First-principles data

PBE0-D3(BJ)//ωB97X-D3(BJ) run on gas-phase dissociation SiMe3Et → SiMe3 + C2H5 (remark: not checked against measurements) finished: bond cleavage energy at 0 K = 3.58 eV